Calculated properties

At the transition-state theory on RPBE//r²SCAN+rVV10 level, the etch step (*O)3SiF + SF4(g) → (*O)2SiF2 + *OSF3 (SF4 breaking the Si-O back bond) on a-SiO2 surface with OH coverage of 4.1 nm⁻² (at the Si that starts bonded to F at 1.58, O at 1.60, O at 1.61 and O at 1.63 Å, whose 1.60 Å bond breaks, 1.45 nm² cell) (remark: r2SCAN+rVV10 missed its lab check on barriers; one patch of a glass that a learned potential made; one site of one small amorphous model; the reference surface relaxed to a lower form; the surface is metastable, as it has a lower form) shows a log10 of the rate of crossing the barrier in s⁻¹ (from the gas at 1 Torr, per free site, 25 °C) of -21.8, a log10 of the rate of crossing the barrier in s⁻¹ (from the gas at 1 Torr, per free site, 250 °C) of -12.2 and a log10 of the rate of crossing the barrier in s⁻¹ (from the gas at 1 Torr, per free site, 600 °C) of -6.9. At the r²SCAN+rVV10 level, an isolated AlN(0001) slab of 6 cation planes built from the P6_3mc wurtzite phase (2×2 cell, with 4 × (NH2⁻ added on the positive face and H⁺ added on the negative face) per 33 Å² cell) (remark: not checked against measurements) shows a spacing between cation layers 1 and 2 (counted from the polarization's positive face) of 2.505 Å, a spacing between cation layers 2 and 3 (counted from the polarization's positive face) of 2.513 Å, a spacing between cation layers 3 and 4 (counted from the polarization's positive face) of 2.512 Å, a spacing between cation layers 4 and 5 (counted from the polarization's positive face) of 2.513 Å and a spacing between cation layers 5 and 6 (counted from the polarization's positive face) of 2.523 Å. According to ωB97M-V/C-PCM//B3LYP-D4 with no outer waters, aqueous complex formation ([Ce(HO2)2(H2O)5]^2+ + HO2^- = [Ce(HO2)3(H2O)4]^+ + H2O) (ligand, in any protonation state: peroxide) (remark: the same calculation in ωB97M-V/SMD missed its lab check) has a log10 of the binding constant at 25 °C of 32.2. At the transition-state theory on r²SCAN+rVV10 level, the reaction [C6H6N]* + HfCp2Cl2 → Cl* + [C6H6N]Hf(C5H5)2Cl (HfCp2Cl2 = dichlorobis(cyclopentadienyl)hafnium) at a full inhibitor layer of aniline (bound by aniline → C6H6N* + ½ H2; 5.4 per nm²), less one molecule per cell, on clean Cu(111) surface (1.48 nm² cell, gas at 10 Pa) (remark: not checked against measurements; a surface atom is drawn up, over an unknown barrier; an inhibitor lifts off the surface, over an unknown barrier; an unconfirmed saddle; with estimated vibrations) shows a Arrhenius activation energy of the reaction from the adsorbed state (250 °C) of 2.37 eV, a log10 of the prefactor of the reaction from the adsorbed state in s⁻¹ (250 °C) of 12.6, a log10 of the rate constant of the reaction from the adsorbed state in s⁻¹ (250 °C) of -10.2, a log10 of the reverse rate constant in s⁻¹ (250 °C) of 6.7 and a log10 of the reaction probability per collision (250 °C) of -22.7. At the r2SCAN level, an extra Sn atom in amorphous W2C (relaxed from the largest voids, mean over sites) (remark: this method missed its lab check; a learned potential made the glass; single hops understate the barrier to diffusion) shows a barrier of the easiest single hop of 3.04 eV and a solution energy at the easiest hop's saddle (against bulk Sn) of 5.41 eV. At the PBE0-D3(BJ)/SMD//B3LYP-D4 with 12 explicit outer waters level, [Fe(H2O)6]²⁺ + NH3 ⇌ [Fe(NH3)(H2O)5]²⁺ + H2O in water (remark: the same calculation in ωB97M-V/SMD missed its lab check; the method's mean absolute error on like measurements is 2.2 log units) shows a log10 of the binding constant at 25 °C of 4.3. At the r²SCAN+rVV10//rev-vdW-DF2 level, MoOCl4* → MoOCl3* + Cl* on Mo(321) (remark: the same calculation in rev-vdW-DF2 missed its lab check; it probably has a faster way to split; further bonds break past the saddle) shows an activation barrier from the adsorbed reactant of 0.06 eV and an energy of the transition state relative to the gas-phase reactant of -7.53 eV. At the optB88-vdW//rev-vdW-DF2 level, the reaction RuH2* → RuH* + H* on Al-terminated RuAl(100) (remark: this method puts whole depositions too far uphill) shows a reaction energy (each species adsorbed separately) of 0.78 eV. At the RPBE level, the Ga_Ag defect in 3C-Ag (remark: the same calculation in PBEsol missed its lab check) shows an isotropic principal value of the elastic dipole (positive if it expands the crystal) of -0.8 eV. According to HSE06 on r²SCAN geometries, zinc-blende SiC (3C, F-43m) with 3.12% Ga substitution on the C sublattice (1.5×10²¹ dopants/cm³) (periodic array of neutral dopants, at the undoped r2SCAN lattice, no spin-orbit coupling) (remark: not checked against measurements) has a magnetic moment per dopant of 1 μB, a magnetic moment on Ga of 0.23 μB and a magnetic moment on Ga's neighbors of 0.18 μB. According to r2SCAN, the P_i defect in monoclinic ordered In0.125Al0.875N [Cm] (an ordered alloy) (remark: the spin is unsure; a lower state may be missing) has a unpaired electrons (charge +3) of 0.0, a unpaired electrons (charge +1) of 2, a unpaired electrons (charge 0) of 1, a unpaired electrons (charge -1) of 0.0, a local moment on the P atom (charge +1, in its PAW sphere) of 0.45 μB and a local moment on the P atom (charge 0, in its PAW sphere) of 0.29 μB. At the B2GP-PLYP-D3(BJ)//ωB97X-D3(BJ) level, the gas-phase dissociative electron attachment e⁻ + Nb(vinyl)Cl4 → NbCl4⁻ + C2H3 (remark: not checked against measurements) shows a thermochemical threshold energy at 0 K of -0.33 eV. At the HSE06 (relaxed in HSE06) level, oxygen vacancy (V_O) in amorphous indium gallium zinc oxide with In:Ga:Zn = 1:1:4 (156-atom sample no. 3, Fermi level at the conduction band minimum, against ½O2) (remark: a learned potential made the glass; not checked against measurements) shows a formation energy at the most stable site (charge +2) of 2.46 eV and a formation energy at the most stable site (charge 0) of 2.38 eV. At the transition-state theory on rev-vdW-DF2//r²SCAN+rVV10 level, the reaction RuCp2 → C10H9Ru* + H* (by C-H scission; RuCp2 = bis(cyclopentadienyl)ruthenium) at a full inhibitor layer of bis(dimethylamino)dimethylsilane (bound by SiMe2(NMe2)2 → SiC6H17N2* + ½ H2; 1.9 per nm²) on bare Ru(0001) (1.57 nm² cell, gas at 10 Pa) (remark: not checked against measurements; an unconfirmed saddle; the inhibitors move aside, over an unknown barrier; with estimated vibrations) shows a Arrhenius activation energy of the reaction from the adsorbed state (250 °C) of 1.26 eV, a log10 of the rate constant of the reaction from the adsorbed state in s⁻¹ (250 °C) of -0.1, a log10 of the reverse rate constant in s⁻¹ (250 °C) of 7.6 and a log10 of the reaction probability per collision (250 °C) of -11.1. According to transition-state theory on r²SCAN+rVV10, the reaction Zr(NMe2)4 → C8H23N4Zr* + H* (by C-H scission; Zr(NMe2)4 = tetrakis(dimethylamido)zirconium) at a full inhibitor layer of acetic acid (bound by AcOH → C2H3O2* + ½ H2; 7.4 per nm²), less one molecule per cell, on bare W(110) (1.48 nm² cell, gas at 10 Pa) (remark: not checked against measurements; a product has no bond to the surface, and might desorb; an unconfirmed saddle; with estimated vibrations) has a log10 of the reverse rate constant in s⁻¹ (250 °C) of 3.7. According to r²SCAN-D4//ωB97X-D3(BJ), the polar dissociation of an isolated WI3 molecule to WI2⁺ and I⁻ by electron impact (remark: not checked against measurements) has a thermochemical threshold energy at 0 K of 7.70 eV.